Simulation summary

## Zn$_5$Ta$_{17}$ (#10), (001) facet
DFT (r2SCAN) results
remark: on (001), next to Zn
energy barrier for dissociating gaseous H$_2$O on the surface (r²SCAN): 0.43 eV
r2SCAN H$_2$O* dissociation barrier: 0.84 eV
r2SCAN transition-state energy for H$_2$O dissociation: 0.43 eV
final-state energy for H$_2$O dissociation onto adjacent sites (r2SCAN): -0.83 eV

## Be$_5$Sb$_2$Te$_4$ (#20), hydrogen interstitial defect (H$_{\mathrm{i}}$)
the study of a defect (r2SCAN+rVV10, against HSE06's band edges) results
formation energy of the defect with the Fermi level at mid-gap, under growth conditions that favour it: 1.63 eV